KBrI6 (R-3m)
functional: HSE06 hybrid DFT
remark: doubtful: it includes the strain energy of another functional's geometry
formation enthalpy: -0.55 eV/atom

Pd3InSn2 (P-6m2)
functional: SOGGA11
formation enthalpy: -0.53 eV/atom